Within HSE06, NbI2Br2 (C2/m) is found to have a calculated band gap of 0.7 eV.